{"formula": "Rb2K2AgAuSb2", "sg": "Pm, monoclinic", "xc": "r2SCAN", "effective mass of electrons [m0]": 0.41}
{"formula": "chalcopyrite AgAlS2", "sg": "I-42d, tetragonal", "case": "at 3 GPa", "xc": "HSE06", "relative volume variation [%]": -4.062}